First-principles data

YAgMg (P31m), neutral Mg on the Ag site (Mg_Ag), 27-atom cell by r2SCAN → average outward displacement of the defect's nearest neighbors 0.095 Å, largest host-atom relaxation distance 0.151 Å
Al₆PAs₅ (Pm), neutral vacancy on the Al sublattice (V_Al) (site 2 of 6), 24-atom cell by r2SCAN → average outward displacement of the defect's nearest neighbors 0.023 Å, largest host-atom relaxation distance 0.244 Å
LaMg₄Si₃ (P4/mmm), neutral vacancy on the Si sublattice (V_Si) (8-fold site), 32-atom cell by PBEsol → average outward displacement of the defect's nearest neighbors -0.094 Å, largest host-atom relaxation distance 0.094 Å
TiCoSi (P31m), neutral vacancy on the Ti sublattice (V_Ti), 27-atom cell by PBE → average outward displacement of the defect's nearest neighbors -0.035 Å, largest host-atom relaxation distance 0.392 Å
In₅BN₄P₂ (P3m1), neutral In on the P site (In_P) (3-fold site), 36-atom cell by PBEsol → average outward displacement of the defect's nearest neighbors 0.218 Å, largest host-atom relaxation distance 0.225 Å
CrNb₃S₆ (P6₃22), neutral Cr on the Nb site (Cr_Nb) (site 2 of 2), 40-atom cell by PBEsol → average outward displacement of the defect's nearest neighbors -0.107 Å, largest host-atom relaxation distance 0.146 Å
fluorite-type platinum dialuminide, neutral vacancy on the Al sublattice (V_Al), 48-atom cell by PBEsol → average outward displacement of the defect's nearest neighbors -0.012 Å, largest host-atom relaxation distance 0.054 Å
MoSSe (P3m1), neutral Se vacancy (site 1 of 4), 36-atom cell by PBE+D3(BJ) → average outward displacement of the defect's nearest neighbors -0.030 Å, largest host-atom relaxation distance 0.040 Å
In₂AsSb (P-4m2), neutral vacancy on the As sublattice (V_As), 32-atom cell by r2SCAN → average outward displacement of the defect's nearest neighbors -0.265 Å, largest host-atom relaxation distance 0.306 Å
SnMgSTe (R3m), neutral S on the Te site (S_Te), 28-atom cell by r²SCAN+rVV10 → average outward displacement of the defect's nearest neighbors -0.068 Å, largest host-atom relaxation distance 0.149 Å
pyrochlore cadmium pyroantimonate, neutral vacancy on the Sb sublattice (V_Sb), 44-atom cell by PBEsol → average outward displacement of the defect's nearest neighbors -0.122 Å, largest host-atom relaxation distance 0.640 Å
Ga2AlAs2Sb (P1), neutral Ga vacancy (site 3 of 4), 24-atom cell by PBE → average outward displacement of the defect's nearest neighbors -0.217 Å, largest host-atom relaxation distance 0.565 Å
Nb₆BiSb (Pm-3), neutral Nb on the Bi site (Nb_Bi), 32-atom cell by r2SCAN → average outward displacement of the defect's nearest neighbors -0.044 Å, largest host-atom relaxation distance 0.045 Å
Hg3SeTe2 (P3m1), neutral Hg-on-Te antisite (site 2 of 2), 24-atom cell by PBEsol → average outward displacement of the defect's nearest neighbors 0.046 Å, largest host-atom relaxation distance 0.324 Å
Ga₂AlP₃ (P3m1), neutral vacancy on the Ga sublattice (V_Ga) (site 1 of 2), 24-atom cell by PBE → average outward displacement of the defect's nearest neighbors -0.051 Å, largest host-atom relaxation distance 0.054 Å
YScGaN₃ (P3m1), neutral vacancy on the Ga sublattice (V_Ga), under -3% of biaxial strain in the (0001) plane, 24-atom cell by PBE → average outward displacement of the defect's nearest neighbors 0.117 Å, largest host-atom relaxation distance 0.141 Å
Ga₃AlP₄ (P3m1), neutral Ga on the Al site (Ga_Al), 32-atom cell by PBE → average outward displacement of the defect's nearest neighbors 0.005 Å, largest host-atom relaxation distance 0.009 Å
HfZrCN (R-3m), neutral C-on-N antisite (next to 6 Hf), 32-atom cell by PBEsol → average outward displacement of the defect's nearest neighbors -0.011 Å, largest host-atom relaxation distance 0.020 Å
Fe₂CoNiB₄ (Pm), neutral vacancy on the Co sublattice (V_Co), 32-atom cell by PBE → average outward displacement of the defect's nearest neighbors 0.013 Å, largest host-atom relaxation distance 0.074 Å
Ti2CN (R-3m), neutral Ti vacancy, 28-atom cell by LDA → average outward displacement of the defect's nearest neighbors 0.073 Å, largest host-atom relaxation distance 0.092 Å
InGaSbAs (P3m1), neutral As on the Ga site (As_Ga), 36-atom cell by PBE → average outward displacement of the defect's nearest neighbors 0.110 Å, largest host-atom relaxation distance 0.121 Å
Mo₄S₃Se₄Te (P3m1), neutral vacancy on the S sublattice (V_S) (site 1 of 3), 36-atom cell by rev-vdW-DF2 → average outward displacement of the defect's nearest neighbors 0.032 Å, largest host-atom relaxation distance 0.142 Å
Cd₂HgS₂Se (P3m1), neutral Hg on the Cd site (Hg_Cd) (next to 1 S and 3 Se), 24-atom cell by PBE → average outward displacement of the defect's nearest neighbors 0.029 Å, largest host-atom relaxation distance 0.032 Å
Si₄CGe₃ (Amm2), neutral vacancy on the Ge sublattice (V_Ge) (site 2 of 2), 32-atom cell by PBEsol → average outward displacement of the defect's nearest neighbors -0.534 Å, largest host-atom relaxation distance 1.695 Å